Compound	Space group	Functional	Result
cubic ScHfRu2	#225	PBEsol	logarithmically averaged phonon energy ħω_log 17.3 meV; λ × mean-squared phonon energy 59 meV²
tetragonal Ba2ZnF6	#139	r2SCAN+rVV10	enthalpy of formation -3.72 eV/atom